| Crystal | Symmetry | Method | Remark | Result |
|---|---|---|---|---|
| cesium lead bromide CsPbBr3 | No. 127 | HSE06 with spin–orbit coupling | - | ratio of a-axis electrical conductivity to relaxation time at 600 K without doping 3.4e-06 ×10¹⁸ per Ω m s; intrinsic c-axis conductivity normalised by the relaxation time τ at 600 K 4.9e-06 ×10¹⁸ per Ω m s |
| I41md TaAs(001) on F-43m CdS(110) | - | r2SCAN+rVV10 | this method failed a lab check: work of separation | work of separation per unit area 0.41 J/m^2 |
| potassium chromium vanadium selenide KCr4VSe8 | No. 2 | r2SCAN | - | minimum chromium–selenium bond distance d_min 2.49 angstrom; minimum vanadium–selenium bond distance d_min 2.52 angstrom; minimum potassium–selenium bond distance d_min 3.46 angstrom |
| lanthanum yttrium silicide La2Y3Si4 | No. 14 | r2SCAN | - | magnetic ordering (Curie) temperature 51 K; spin-wave stiffness coefficient 612 meV Å²; A_exch 1.2 pJ/m |